Calculated properties

[DFT-r2SCAN] Rb₂LaOsO₆(110) in No. 225, slab thickness = 12.1 Å: average nearest-neighbor distance = 2.120 angstrom, film thickness (nucleus to nucleus) = 11.44 angstrom, closest atom–atom distance = 1.764 angstrom
[DFT-HSE06] Ir4Ni5 in I4/mmm, (110) surface, 16.5 Å film: E_vac − E_F = 5.22 eV
[DFT-PBEsol] SnGe2 in Imma, (110) surface, 4.0 Å film, hydrogen-capped: surface energy γ relative to the bulk crystal and gas-phase H₂ = 0.382 J m⁻²
[DFT-PBEsol] Ni₂TlSe₂(101) in No. 139, slab thickness = 3.7 Å: E_vac − E_F = 4.52 eV
[DFT-HSE06] ordered Ga₀.₃₇₅Al₀.₆₂₅P in No. 160: computed largest eigenvalue gap in the neighborhood of the Fermi level = 2.240 eV, computed HOMO-LUMO gap = 2.240 eV
[WC] ordered ZnS₀.₅Se₀.₅ in No. 122 (remark: doubtful: it includes the strain energy of another functional's geometry): ΔE_f = -0.75 eV atom⁻¹
[DFT-r2SCAN] tetragonal strontium iron molybdenum oxide in No. 87, point defect Nb_Mo, on 1 of 4 sublattice sites: substitution energy E_sub = -2.69 eV
[DFT-PBEsol] Rh₂PtIn in No. 139, point defect Ag_In, on 1 of 8 sublattice sites: electronic density of states near the Fermi level (within about 0.4 eV) = 1.112 states/eV per atom
[BEEF-vdW] TiNbMo2N4 in P-6m2, (11-20) surface, 7.1 Å film: electronic density of states near the Fermi level (within about 0.2 eV) = 0.553 states/eV per atom
[DFT-HSE06] Ge3Si3C4 in Imm2, In substituting for Ge (site 1 of 3), 1 in 15: substitution energy E_sub = 0.49 eV
[DFT-r2SCAN] Bi2O2Se in I4/mmm, Y substituting for Bi, 1 in 10: unit-cell parameter a = 3.886 angstrom, unit-cell parameter c = 12.26 angstrom, avg. dopant–NN distance (4 neighbors) = 2.290 angstrom, relative variation of the volume per atom = -0.597 %
[HISS] BaPdSi3 in I4mm, (100) surface, 4.4 Å film: computed VBM–CBM gap = 0.00 eV
[WC] TaCuZn₂, (110)-oriented film, ≈8 Å thick, Cu → Au substitution at the outermost Cu sites: electronic density of states near the Fermi level (within about 0.2 eV) = 0.357 states/eV per atom
[r2SCAN+SOC] FrLuS2 in R-3m: computed VBM–CBM gap = 2.34 eV
[DFT-PBEsol] WPt6Au in P4/mmm, neutral Pt-on-W antisite, 32-atom cell, from the pure elements: formation energy E_f = 1.31 eV
[DFT-r2SCAN] Mg₆Nb₄O₁₅F in No. 8: computed largest eigenvalue gap in the neighborhood of the Fermi level = 3.261 eV, computed HOMO-LUMO gap = 1.136 eV
[DFT-r2SCAN] TaRuCoZn in No. 216, point defect Ta_Co (q = 0), periodic cell with 32 atoms: electronic density of states near the Fermi level (within about 0.4 eV) = 0.388 states/eV per atom
[DFT-PBEsol] K₂FeC₄O₄ in No. 70, point defect Mn_Fe, on 1 of 4 sublattice sites: net spin magnetic moment per cell = 1 μ_B, maximum local spin moment = 0.153 μ_B
[DFT-PBEsol] Fe3PtNi4 in Pmmm, neutral Ni-on-Pt antisite, 32-atom cell, from the pure elements: formation energy E_f = 0.00 eV
[DFT-HSE06] ordered Ge₀.₂₅Si₀.₇₅(100) in No. 59, slab thickness 7.8 Å, H-passivated: computed VBM–CBM gap = 1.83 eV
[DFT-PBEsol] LiNbO2 in P63/mmc, Mg substituting for Li, 1 in 8: substitution energy E_sub = 1.66 eV
[DFT-r2SCAN] ZrPtPd2 in P4/mmm: unit-cell parameter a = 3.985 angstrom, unit-cell parameter c = 4.048 angstrom
[DFT-HSE06] ordered Mg₀.₁₂₅Hg₀.₁₂₅Zn₀.₇₅S₀.₅Se₀.₅ in No. 42: directionally averaged hole effective mass (harmonic mean) = 0.400 m_0, energy of mixing ΔE_mix (reference states: HgZn₃S₂Se₂ and MgZn₃S₂Se₂, both in space group Pmm2) = -1.293 meV atom⁻¹
[DFT (LDA)] ordered In₀.₄Ga₀.₄Al₀.₂As in No. 119, point defect Zn_In, on 1 of 6 sublattice sites (remark: doubtful: it includes the strain energy of another functional's geometry): substitution energy E_sub = 0.82 eV